Simulation summary

[HSE06 hybrid DFT] Zn2HgIn3P3S3 (space group Cm): mixing energy relative to HgInPS and ZnInPS in the R3m structure = -4.425 meV/atom